Calculated properties

At the r²SCAN+rVV10 level, substitutional Mo on the N site (Mo_N) in freestanding monolayer h-BN shows a most stable charge with Fermi level in mid gap of 0.00 e.

At the r²SCAN+rVV10 level, a pair of neighbouring O_Se substitutional defects in the same plane of a free-standing 2H-MoSe2 monolayer shows a most stable charge with Fermi level in mid gap of 0.00 e.

According to DFT-HSE06, Si_Mo–V_S complex in free-standing monolayer 2H-MoS2 has a most stable charge with Fermi level in mid gap of 0.00 e, a highest stable charge of 1 e and a lowest stable charge of -1 e.

According to DFT-HSE06, substitutional Zn on the S site in freestanding 2H-WS2 monolayer has a most stable charge with Fermi level in mid gap of 0.00 e, a highest stable charge of 1 e and a lowest stable charge of -1 e.

According to DFT-HSE06, Te on Se's site in free-standing monolayer MoSSe (Janus 2H) has a most stable charge with Fermi level in mid gap of 0.00 e and an only stable charge of 0.00 e.

At the dielectric-dependent range-separated hybrid r²SCAN level, one Ni adatom on unsupported puckered single-layer SnSe shows a most stable charge with Fermi level in mid gap of 0.00 e, a highest stable charge of 2 e and a lowest stable charge of -1 e.

According to dielectric-dependent range-separated hybrid r²SCAN, a single W adatom on a free-standing 2H WSe2 monolayer with 2% in-plane biaxial compression (remark: a charge is only barely stable) has a most stable charge with Fermi level in mid gap of 0.00 e, a highest stable charge of 1 e and a lowest stable charge of -1 e.

At the r²SCAN+rVV10 level, the (O_Te)_2 complex on adjacent sites across the thickness of a free-standing 2H-MoTe2 single layer shows a most stable charge with Fermi level in mid gap of 0.00 e.

At the rev-vdW-DF2 level, Ni adatom (on Se face) on free-standing Janus 2H-WSSe monolayer shows a most stable charge with Fermi level in mid gap of 0.00 e.

According to r²SCAN+rVV10, Pb substituting for Ga in free-standing monolayer GaSe has a most stable charge with Fermi level in mid gap of 0.00 e.

According to rev-vdW-DF2 with HSE06 band edges, a substitutional Nb impurity (Nb_Si) in Si-I (each chemical potential set to the energy per atom of the pure element) (remark: not checked against measurements) has a most stable charge with Fermi level in mid gap of 1 e.

At the DFT-HSE06 level, one Cl adatom on unsupported puckered single-layer GeSe shows a most stable charge with Fermi level in mid gap of -1 e, a highest stable charge of 1 e and a lowest stable charge of -1 e.

At the rev-vdW-DF2 level, chlorine adatom on a free-standing trigonal-prismatic (2H) WTe2 monolayer (remark: a further charge may be stable) shows a most stable charge with Fermi level in mid gap of -1 e.

According to dielectric-dependent range-separated hybrid r²SCAN, P substituting for O in free-standing monolayer BiOCl (remark: a further charge may be stable) has a most stable charge with Fermi level in mid gap of 2 e, a highest stable charge of 2 e and a lowest stable charge of -2 e.

At the r²SCAN+rVV10 level, an adatom of Cl on free-standing monolayer ZrNCl (β) (remark: a further charge may be stable) shows a most stable charge with Fermi level in mid gap of 0.00 e.

According to rev-vdW-DF2, Mn_Pt defect in a free-standing 1T-PtSe2 monolayer has a most stable charge with Fermi level in mid gap of 0.00 e.

At the rev-vdW-DF2 level, Ag substituting for Pd in freestanding pentagonal-structured monolayer PdS2 shows a most stable charge with Fermi level in mid gap of 0.00 e.